Calculated properties

* Ti-doped β-Ga2O3 (C2/m, 1.67% of Ga sites substituted, 6.3×10²⁰ cm⁻³), uncharged dopants in a regular array, each next to 6 oxygen atoms, r2SCAN lattice as before doping, SOC ignored: TASK on r2SCAN geometries (remark: not checked against measurements) Ē_d,maj − E_V of the lowest Ti d level in the CB 5.09 eV, bottom of the lowest Ti d level in the majority-spin channel of the conduction band, relative to the valence band maximum 5.00 eV, top of the lowest majority-spin Ti d level in the conduction band above the valence band edge 5.17 eV, occupation of the lowest majority-spin Ti d state in the CB 0.0 %, Ti-projected weight of the lowest spin-majority Ti d state in the conduction band 87 %